Computed values

Task: estimate the r2SCAN shifted to the HSE06 gap result for Ca2(SO4)(OH)2 (space group C2/c, No. 15).
Answer: refractive index at long wavelengths 1.57, electronic permittivity 2.46, refractive index at 589 nm 1.58, birefringence at long wavelengths 0.016, birefringence at 589 nm 0.017 and Abbe number 73

Q: What does r2SCAN shifted to the HSE06 gap give for SrGaO(BO3) (space group Pbam)?
A: The refractive index at long wavelengths is 1.61, the electronic permittivity is 2.60, the refractive index at 589 nm is 1.63, the birefringence at long wavelengths is 0.036, the birefringence at 589 nm is 0.038 and the Abbe number is 58.

Task: estimate the r2SCAN shifted to the HSE06 gap result for Li3PdF6 (space group R-3, No. 148).
Answer: refractive index at long wavelengths 1.61, electronic permittivity 2.60, refractive index at 589 nm 1.84, birefringence at long wavelengths 0.001, birefringence at 589 nm 0.134 and onset of direct absorption at 1 per μm 2.17 eV

Q: What does r2SCAN+rVV10 shifted to the HSE06 gap give for altaite (lead monotelluride)?
A: The refractive index at long wavelengths is 4.70, the electronic permittivity is 22.1, the refractive index at 589 nm is 8.19, the onset of direct absorption at 1 per μm is 1.37 eV, the computed onset above band gap is 0.22 eV and the onset of direct absorption at 10 per μm is 1.67 eV.
In the lab, it shows a refractive index of 5.48 (at 18520 nm) and an electronic permittivity of 33.4 (cubic, 300 K).

Q: What does r2SCAN+rVV10 shifted to the HSE06 gap give for Ag2TcCl4F2 (space group C2/m, No. 12)?
A: The refractive index at long wavelengths is 2.13, the electronic permittivity is 4.52, the refractive index at 589 nm is 2.22, the birefringence at long wavelengths is 0.246, the birefringence at 589 nm is 0.323 and the onset of direct absorption at 1 per μm is 2.85 eV.

Q: What does r2SCAN shifted to the HSE06 gap give for TlGaSiO4 (space group P31c, No. 159)?
A: The refractive index at long wavelengths is 1.80, the electronic permittivity is 3.25, the refractive index at 589 nm is 1.84, the birefringence at long wavelengths is 0.020, the birefringence at 589 nm is 0.023 and the Abbe number is 34.

Task: estimate the r2SCAN+rVV10 shifted to the HSE06 gap result for C6H6AgNO4 (space group P21/c, No. 14).
Answer: refractive index at long wavelengths 1.88, electronic permittivity 3.52, refractive index at 589 nm 1.95, birefringence at long wavelengths 0.476, birefringence at 589 nm 0.562 and Abbe number 15

Task: estimate the r2SCAN+rVV10 shifted to the HSE06 gap result for Li3Pb2PaSe6 (space group C2/m, No. 12).
Answer: refractive index at long wavelengths 2.75, electronic permittivity 7.57, refractive index at 589 nm 3.03, birefringence at long wavelengths 0.169, birefringence at 589 nm 0.241 and onset of direct absorption at 1 per μm 2.54 eV

Task: estimate the r2SCAN shifted to the HSE06 gap result for K6PbF8 (space group R-3, No. 148).
Answer: refractive index at long wavelengths 1.49, electronic permittivity 2.23, refractive index at 589 nm 1.51, birefringence at long wavelengths 0.002, birefringence at 589 nm 0.002 and Abbe number 51

Q: What does r2SCAN+rVV10 shifted to the HSE06 gap give for AgGaSiSe4 (space group I-4, No. 82)?
A: The refractive index at long wavelengths is 2.57, the electronic permittivity is 6.58, the refractive index at 589 nm is 2.76, the birefringence at long wavelengths is 0.061, the birefringence at 589 nm is 0.061 and the Abbe number is 10.

Q: What does r2SCAN+rVV10 shifted to the HSE06 gap give for Cs2CoS2 (space group Ibam, No. 72)?
A: The refractive index at long wavelengths is 1.96, the electronic permittivity is 3.86, the refractive index at 589 nm is 2.03, the birefringence at long wavelengths is 0.145, the birefringence at 589 nm is 0.182 and the Abbe number is 19.

Q: What does r2SCAN shifted to the HSE06 gap give for Li2CuW2O8 (space group P-1, No. 2)?
A: The refractive index at long wavelengths is 2.07, the electronic permittivity is 4.27, the refractive index at 589 nm is 2.11, the birefringence at long wavelengths is 0.094, the birefringence at 589 nm is 0.107 and the Abbe number is 32.

Q: What does r2SCAN+U shifted to the HSE06 gap give for V2OF4 (space group C2/c, No. 15)?
A: The refractive index at long wavelengths is 2.10, the electronic permittivity is 4.41, the refractive index at 589 nm is 2.42, the birefringence at long wavelengths is 1.195, the birefringence at 589 nm is 1.831 and the onset of direct absorption at 1 per μm is 2.93 eV.

Q: What does r2SCAN+rVV10 shifted to the HSE06 gap give for RbK2BiBr6 (space group R3, No. 146)?
A: The refractive index at long wavelengths is 1.82, the electronic permittivity is 3.31, the refractive index at 589 nm is 1.88, the birefringence at long wavelengths is 0.004, the birefringence at 589 nm is 0.004 and the Abbe number is 17.

Q: What does r2SCAN shifted to the HSE06 gap give for Hf3O3N2 (space group Cmc21, No. 36)?
A: The refractive index at long wavelengths is 2.19, the electronic permittivity is 4.82, the refractive index at 589 nm is 2.26, the birefringence at long wavelengths is 0.119, the birefringence at 589 nm is 0.132 and the Abbe number is 28.

Task: estimate the r2SCAN+rVV10 shifted to the HSE06 gap result for Sr2ZnSbAs (space group P21/m, No. 11).
Answer: refractive index at long wavelengths 3.04, electronic permittivity 9.26, refractive index at 589 nm 4.04, birefringence at long wavelengths 0.491, birefringence at 589 nm 0.923 and onset of direct absorption at 1 per μm 1.59 eV

Q: What does r2SCAN shifted to the HSE06 gap give for Hf2Ni2GaSb (space group I-42d, No. 122)?
A: The refractive index at long wavelengths is 4.41, the electronic permittivity is 19.5, the refractive index at 589 nm is 4.55, the birefringence at long wavelengths is 0.003, the birefringence at 589 nm is 0.312 and the onset of direct absorption at 1 per μm is 0.94 eV.

Q: What does r2SCAN+rVV10 shifted to the HSE06 gap give for Sr3GaSb3 (space group P21/c, No. 14)?
A: The refractive index at long wavelengths is 3.21, the electronic permittivity is 10.3, the refractive index at 589 nm is 4.07, the birefringence at long wavelengths is 0.038, the birefringence at 589 nm is 0.158 and the onset of direct absorption at 1 per μm is 1.28 eV.

Q: What does r2SCAN+U shifted to the HSE06 gap give for Ca4Ni3CoSi8O24 (space group P2, No. 3)?
A: The refractive index at long wavelengths is 1.73, the electronic permittivity is 2.98, the refractive index at 589 nm is 1.74, the birefringence at long wavelengths is 0.034, the birefringence at 589 nm is 0.036 and the Abbe number is 62.

Q: What does r2SCAN+rVV10 shifted to the HSE06 gap give for Pb4HgBr8 (space group C2/m, No. 12)?
A: The refractive index at long wavelengths is 2.19, the electronic permittivity is 4.82, the refractive index at 589 nm is 2.32, the birefringence at long wavelengths is 0.052, the birefringence at 589 nm is 0.061 and the onset of direct absorption at 1 per μm is 2.91 eV.

Q: What does r2SCAN shifted to the HSE06 gap + spin-orbit coupling give for Cs3AcBi2Se6 (space group C2/m, No. 12)?
A: The refractive index at long wavelengths is 2.73, the electronic permittivity is 7.44, the refractive index at 589 nm is 3.40, the birefringence at long wavelengths is 0.194, the birefringence at 589 nm is 0.485 and the onset of direct absorption at 1 per μm is 2.17 eV.

Task: estimate the r2SCAN+U shifted to the HSE06 gap result for MnCr2SnO6 (space group R3, No. 146).
Answer: refractive index at long wavelengths 2.15, electronic permittivity 4.63, refractive index at 589 nm 2.22, birefringence at long wavelengths 0.019, birefringence at 589 nm 0.016 and Abbe number 21

Task: estimate the r2SCAN shifted to the HSE06 gap result for Ho2Zn(SO4)2(TeO3)2 (space group P-1, No. 2).
Answer: refractive index at long wavelengths 1.81, electronic permittivity 3.29, refractive index at 589 nm 1.84, birefringence at long wavelengths 0.082, birefringence at 589 nm 0.090 and Abbe number 46

Task: estimate the r2SCAN+rVV10 shifted to the HSE06 gap result for K3H2Br (space group P-3m1).
Answer: refractive index at long wavelengths 1.60, electronic permittivity 2.57, refractive index at 589 nm 1.64, birefringence at long wavelengths 0.010, birefringence at 589 nm 0.011 and Abbe number 24